Computed values

Compound	Symmetry	Case	Method	Remark	Result
tetragonal SnNi4Sb	#99	-	DFT (PBEsol)	-	C33 271.1 GPa; C44 48.31 GPa; isotropic Poisson ratio (VRH) 0.346; polycrystalline longitudinal sound velocity 4.899 km/s; speed of sound (shear waves, polycrystal) 2.375 km/s; elastic Debye temperature θD 329.7 K
cubic GaAlCa6O2	#225	-	r2SCAN meta-GGA	-	density of states within about 0.2 eV of the Fermi energy 0.667 states/eV per atom
tetragonal Al4Cu3Rh	#123	-	r2SCAN meta-GGA	-	density of states within about 0.2 eV of the Fermi energy 0.314 states/eV per atom
zircon-type hafnium(IV) silicate	-	ε_biax = -0.5% in the (001) plane	HSE06 hybrid DFT	-	(001) out-of-plane strain 0.314 %
tetragonal Ga2Sc3La2N7	#107	-	MACE-MPA-0 (machine-learned potential)	-	average volume per atom 13.5 Å^3/atom
tetragonal MoVZrN3	#107	keeping the ZrTiMoN3 lattice	r2SCAN meta-GGA	doubtful	spin polarization near EF 13.86 %; largest on-site spin moment 1.955 Bohr magnetons
FeNbF6	Fm-3m	at 3 GPa	rVV10	-	computed Eg 0.00 eV
Ta2CrFeRu2	C2/m	+4.5% uniaxial strain along [100]	LDA (VWN)	-	density of states within about 0.2 eV of the Fermi energy 1.208 states/eV per atom; spin polarization near EF -12.27 %; largest on-site spin moment 1.427 Bohr magnetons
orthorhombic Bi9Cd4Sr9	#55	ε_biax = -1% in the (010) plane	DFT (PBEsol)	-	average volume per atom 33.3 Å^3/atom
tetragonal ZnV2CrN	#123	-	DFT-LDA	doubtful: it includes the strain energy of another functional's geometry	E_form -0.66 eV per atom
L10 RhV	-	-	DFT (PBEsol)	-	density of states within about 0.2 eV of the Fermi energy 1.077 states/eV per atom; mean Fermi speed 4.431 10⁵ m/s
cubic perovskite TlNiF3	Pm-3m	+1% biaxial strain in the (110) plane	r²SCAN+rVV10	-	largest on-site spin moment 1.742 Bohr magnetons
tetragonal Al4InPSb4	#82	-	TASK	-	conduction-band effective mass 0.30 m0
HfCoCu4	F-43m	-	DFT (PBEsol)	-	average volume per atom 12.6 Å^3/atom
monoclinic BiCsF4	#5	-	DFT (PBEsol)	-	computed Eg 4.70 eV
cubic SnAuAg	#216	-	vdW-DF-C09	doubtful: it includes the strain energy of another functional's geometry	E_form 0.03 eV per atom
monoclinic C4S6	#14	pressure: 6 GPa	DSH	-	computed direct gap Eg,dir 1.986 eV
trigonal La2BaSe3	#164	-	PET-OMat-S (machine-learned potential)	-	E_form -1.99 eV per atom
monoclinic Al6NP3As2	#6	-	HSE06 hybrid DFT	doubtful: it includes the strain energy of another functional's geometry	E_form -0.67 eV per atom
orthorhombic AlCuAgNi	#47	-	MACE-MPA-0 (machine-learned potential)	-	average volume per atom 13.5 Å^3/atom
monoclinic CrPdS4	#10	-	rev-vdW-DF2	-	magnetic moment per atom 0.39 μB per atom
monoclinic CaGeAs2O8	#12	-	DFT (PBEsol)	-	modulus of rigidity (Hill average) 48.92 GPa; modulus of elasticity (Hill average) 119.4 GPa; isotropic Poisson ratio (VRH) 0.221; polycrystalline longitudinal sound velocity 5.623 km/s; speed of sound (shear waves, polycrystal) 3.367 km/s
cubic NbSTe	#216	-	PBEsol+DMFT	-	largest paramagnetic-state d-shell local moment at long times 0.108 Bohr magnetons; maximum equal-time d-shell moment 1.712 Bohr magnetons; mass enhancement m*/m 1.050
orthorhombic PbV2O6 (lead(II) metavanadate)	#51	-	MACE-MPA-0 (machine-learned potential)	-	average volume per atom 12.5 Å^3/atom